{"compound": "ScZr4Tl", "space_group": "No. 65", "method": "DFT-r2SCAN", "density [g/cm³]": 7.368, "mean distance to the nearest neighbour [Å]": 3.087, "lattice constant a [Å]": 4.441, "lattice constant b [Å]": 14.54, "lattice constant c [Å]": 4.286, "mean distance from the Tl site to its 12 nearest neighbours [Å]": 3.234}
{"compound": "Li2GeO3", "space_group": "No. 19", "method": "DFT-HSE06", "density [g/cm³]": 3.358, "mean distance to the nearest neighbour [Å]": 1.817, "lattice constant a [Å]": 4.121, "lattice constant b [Å]": 6.523, "lattice constant c [Å]": 9.899, "mean distance from Li to its 2 nearest neighbours [Å]": 1.988, "experiment": "Li2GeO3 (Cmc21): density = 3.53 g/cm³ (294 K)"}
{"compound": "NaCd2GaSeS3", "space_group": "No. 8", "method": "DFT-r2SCAN", "density [g/cm³]": 4.084, "mean distance to the nearest neighbour [Å]": 2.416, "lattice constant a [Å]": 8.658, "lattice constant b [Å]": 8.733, "lattice constant c [Å]": 6.787, "β of the conventional cell [°]": 128.7}
{"compound": "InGaY4P6", "space_group": "No. 8", "method": "DFT-r2SCAN", "density [g/cm³]": 3.825, "mean distance to the nearest neighbour [Å]": 2.575, "lattice constant a [Å]": 14.19, "lattice constant b [Å]": 4.382, "lattice constant c [Å]": 10.14, "β of the conventional cell [°]": 90.56}